Computed values

We ran r2SCAN+rVV10 on AuFr3Po (space group P6_3/m, no. 176) and found that its colour parameter L* is 49, its a* is -4, its CIELAB b* (+ yellow, − blue) is -4 and its colour coordinate C* (CIELAB) is 6.

When In2Au9Ca3 (space group Immm, no. 71) is calculated with r2SCAN, the colour parameter L* is 87, the a* is -1, the CIELAB b* (+ yellow, − blue) is 6 and the colour coordinate C* (CIELAB) is 6.

When YBa3Te4 (space group Cmmm, no. 65) is calculated with r2SCAN+rVV10, the colour parameter L* is 48, the a* is 0.00, the CIELAB b* (+ yellow, − blue) is -14 and the colour coordinate C* (CIELAB) is 14.

We ran r2SCAN on Ag2Ca6Sr (space group C2/m, no. 12) and found that its colour parameter L* is 89, its a* is -1, its CIELAB b* (+ yellow, − blue) is 7 and its colour coordinate C* (CIELAB) is 7.